First-principles data

With PBEsol, we obtain for Sr2Ca (space group R-3m) a DOS near E<sub>F</sub> (about ±0.2 eV) of 1.419 states/eV per atom, a ⟨v<sub>F</sub>⟩ of 2.497 10⁵ m/s, an intraband plasma frequency ω<sub>p</sub> (isotropic average) of 2.426 eV, an in-plane Drude plasma frequency of 2.547 eV, a c-axis Drude plasma frequency of 2.164 eV and a mean ρ<sub>0</sub> × λ over crystal directions of 24.65 10⁻¹⁶ Ω m².
Calculations on CaSc2Pt3 (space group P4/mmm) with PBEsol yield a DOS near E<sub>F</sub> (about ±0.2 eV) of 0.541 states/eV per atom, an intraband plasma frequency ω<sub>p</sub> (isotropic average) of 6.285 eV, an in-plane Drude plasma frequency of 6.447 eV, a c-axis Drude plasma frequency of 5.946 eV, a mean ρ<sub>0</sub> × λ over crystal directions of 9.496 10⁻¹⁶ Ω m² and a basal-plane resistivity scaling figure of merit (ρ<sub>0λ</sub>) of 9.266 10⁻¹⁶ Ω m².
Calculations on AlCoB (space group P4/nmm) with SCAN yield a DOS near E<sub>F</sub> (about ±0.2 eV) of 0.344 states/eV per atom.
With optB88-vdW, we obtain for Cr3Si-type Ta<sub>3</sub>Pt a DOS near E<sub>F</sub> (about ±0.2 eV) of 1.208 states/eV per atom.
With HSE06, we obtain for AgTeF<sub>6</sub> (space group Fm-3m, cubic) (under biaxial strain of +2.4% in the (111) plane, other dimensions fixed) a DOS near E<sub>F</sub> (about ±0.2 eV) of 0.243 states/eV per atom, a strain-induced change in total energy of 3.750 meV per atom and a half-trace of the in-plane stress tensor (compression negative) of 1.063 GPa.
With PBEsol, we obtain for VTi<sub>2</sub>Se<sub>6</sub> (space group R-3, rhombohedral) a DOS near E<sub>F</sub> (about ±0.2 eV) of 0.513 states/eV per atom, a spin polarization P close to the Fermi level of 60.14 % and a maximum site-projected spin moment of 1.433 Bohr magnetons.
With PBEsol, we obtain for YNi<sub>3</sub>Cu<sub>2</sub> (space group P6/mmm, hexagonal) (under biaxial strain of +0.75% in the (0001) plane) a DOS near E<sub>F</sub> (about ±0.2 eV) of 0.699 states/eV per atom, a strain-induced change in total energy of 1.313 meV per atom and a half-trace of the in-plane stress tensor (compression negative) of 2.064 GPa.
With LDA (VWN), we obtain for TiRh<sub>2</sub> (space group Cmmm, orthorhombic) (under biaxial strain of +1% in the (001) plane) a DOS near E<sub>F</sub> (about ±0.2 eV) of 0.712 states/eV per atom.